Calculated properties

Q: What does r2SCAN meta-GGA give for the (B_Ga + Sc_Ga) complex in hexagonal GaN (charge +1, Cs symmetry, local vibrational mode: the 6th highest of 8, in a phonon gap)?
A: The fractional contribution of the defect's boron atom to the kinetic energy of the mode is 0.26, the KE(N)/KE(mode) for N at 1.53 Å from defect B (higher ratio of 2 such atoms) is 0.21, the fractional contribution to the mode's kinetic energy from the smaller contributor of 2 nitrogen atoms 1.53 Å from the defect's boron is 0.21, the fractional contribution to the kinetic energy of the mode from one nitrogen atom located 1.49 Å from the defect boron is 0.10, the fractional contribution to the mode kinetic energy from a Sc atom in the neighbourhood of the defect is 0.06 and the angle of the mode eigenvector to the crystallographic c axis at the defect's boron atom is 87 °.

Task: estimate the r2SCAN meta-GGA result for the (C_Si + Ti_Si) complex in 4H-SiC (4H polytype, charge -1, C1 symmetry, local vibrational mode: the 4th highest of 5, mostly of atoms other than the defect's C, in a phonon gap).
Answer: fractional contribution to the mode kinetic energy from one C neighbor 1.70 Å from the defect's C 0.03

Q: What does r2SCAN meta-GGA give for the (Hf_La + Hᵢ) complex in A-La₂O₃ (charge 0, at a 4-fold site of O, Cs symmetry, local vibrational mode: the 4th highest of 5, mostly of atoms other than the defect's H)?
A: The fractional contribution to the kinetic energy of the mode from one oxygen atom located 2.65 Å from the defect hydrogen is 0.29, the fraction of the mode's kinetic energy on a nearby O atom (largest contribution among 3 such atoms) is 0.09, the normalized kinetic energy distribution (KED) weight of the O atom contributing 2nd most to the mode out of 3 nearby is 0.09 and the normalised kinetic energy distribution (KED) weight of the O atom contributing 3rd most to the mode out of 3 nearby is 0.09.

Q: What does r2SCAN meta-GGA give for the (O_As + Hᵢ) complex in ZB GaAs (charge +2, Cs symmetry, local vibrational mode: the 3rd highest of 5, a bend or wag of H across its bond to O)?
A: The fractional contribution of the defect's hydrogen atom to the kinetic energy of the mode is 0.81, the fractional contribution of the defect's oxygen atom to the kinetic energy of the mode is 0.17 and the angle of the mode eigenvector to a ⟨100⟩ axis at the defect's hydrogen atom is 12 °.